DFT results

When a surface O atom (bonded to W of the adsorbate; 2.7 Å above the adsorbate-free surface's top heavy atom) beside the adsorbed product of the step WF5* → WF4* + F* (earlier: WF6 dissociates at its bond to F) on pristine monoclinic HfO2(-111) (adsorbed at an areal density of 0.76/nm²) is calculated with r2SCAN ΔSCF on r2SCAN+rVV10 geometries (remark: its lab check passed, but had no case like this; the product may have lower forms), the initial-state part of the O 1s shift (relative to the substrate's own line) is 0.99 eV.